LDA run on Ag5Al3 (C2) finished: mean Ag-site bond distance (CN = 12) = 2.814 Å
PBEsol run on Nb3W3Co6Ag (Cm) finished: mean Ag-site bond distance (CN = 12) = 2.654 Å
PBE run on RbAgAu6S4 (Cm) finished: mean Ag-site bond distance (CN = 12) = 3.401 Å
PBE run on monoclinic AgAl₅ (C2/m, no. 12) finished: mean Ag-site bond distance (CN = 12) = 2.879 Å